Compound & Space group & Case & observed & Functional & Result \\
\hline
Ba2ZrTiO6 & P4/mmm & - & - & SevenNet-0 (machine-learned potential) & lowest zone-center optical phonon frequency (negative if imaginary) -306.5 1/cm \\
rhombohedral Pb$_2$CGe & R3m & - & - & DFT-PBE & lowest zone-center optical phonon frequency (negative if imaginary) 39.97 1/cm \\
tetragonal ordered Sr$_{0.5}$Ca$_{0.5}$HfO$_3$ & P4/mmm & - & - & SevenNet-l3i5+D3(BJ) (machine-learned potential) & lowest zone-center optical phonon frequency (negative if imaginary) -188.1 1/cm \\
cubic Zn$_4$WO$_7$ & F-43m & - & - & DFT-PBEsol & lowest zone-center optical phonon frequency (negative if imaginary) 66.83 1/cm \\
orthorhombic ordered Mg$_{0.375}$Cd$_{0.625}$Te & Amm2 & Amm2 atomic arrangement with 54% mixed pairs & - & PET-MAD-S 1.6+D3(BJ) (machine-learned potential) & lowest zone-center optical phonon frequency (negative if imaginary) 28.49 1/cm \\
wurtzite AlAs & P63mc & - & AlAs (F-43m): electronic permittivity 8.16 (300 K); AlAs (zincblende, F-43m): refractive index 3.178 (300 K) & DFT-PBEsol & lowest zone-center optical phonon frequency (negative if imaginary) 67.10 1/cm; mean clamped-ion dielectric constant 9.531; zero-frequency electronic refractive index (directional average) 3.087 \\
hexagonal InTe & P6$_3$/mmc & - & - & PET-MAD-S 1.6+D3(BJ) (machine-learned potential) & lowest zone-center optical phonon frequency (negative if imaginary) 16.17 1/cm \\
rhombohedral PdCo$_3$Si$_4$ & R3 & - & - & DFT-PBE & lowest zone-center optical phonon frequency (negative if imaginary) 127.6 1/cm \\
monoclinic PdSeS & P2$_1$/c & under uniaxial strain of +0.5% in the [001] direction & - & r²SCAN+rVV10 & lowest zone-center optical phonon frequency (negative if imaginary) 24.19 1/cm \\
cubic Al$_2$Mo & Fm-3m & - & - & DFT-PBE & lowest zone-center optical phonon frequency (negative if imaginary) 259.9 1/cm \\
orthorhombic ordered In$_{0.5}$Ga$_{0.5}$P$_{0.5}$Sb$_{0.5}$ & P222$_1$ & - & - & MACE-MPA-0 (machine-learned potential) & lowest zone-center optical phonon frequency (negative if imaginary) 48.89 1/cm \\
cubic In$_2$O & Pn-3m & - & - & DFT-PBE & lowest zone-center optical phonon frequency (negative if imaginary) -85.32 1/cm \\